| Formula | System | Theory | Remark | Reaction energy of passivation with H2 as the atomic reservoir, EF at midgap of amorphous InGaZnO4 (negative if exothermic) [eV] |
|---|---|---|---|---|
| O vacancy with added H near the amorphous SiO2/amorphous InGaZnO4 interface | d_int = 2.2 Å (in a-InGaZnO4, from interface #2) | HSE | one site in one model; the defect moves or rebonds away from this site; an unsure charge correction; a lower structure may be missing; the passivant doesn't stay bonded at the defect; includes a wider rearrangement of the stack; not checked against measurements | -2.30 |